Q: What does r2SCAN+rVV10 give for KTlC₄ (#164)?
A: The enthalpy of formation is -0.08 eV/atom.

Task: estimate the r2SCAN result for beryllium monoxide (#62).
Answer: net magnetization 0.00 μB/atom